Simulation summary

PBEsol run on alpha-PbO2-type O2Ti finished: hole effective mass m_h* harmonically averaged over directions = 1.515 m0; vs experiment: O2Ti (anatase, I41/amd): hole mass 0.8 m_e